DFT results

| Crystal | Space group | Functional | Computed E$_g$ [eV] |
|---|---|---|---|
| MgFeIr$_2$ intermetallic | #225 | DFT-r2SCAN | 0.0 |
| CaRh2O4 | Fd-3m | DFT-HSE06 | 3.1 |